1. orthorhombic In4Al2B2SbAs7 (space group Amm2): DFT-PBEsol formation energy referenced to the Pmm2 phases of In2AlBSb4 and In2AlBAs4 -8.111 meV per atom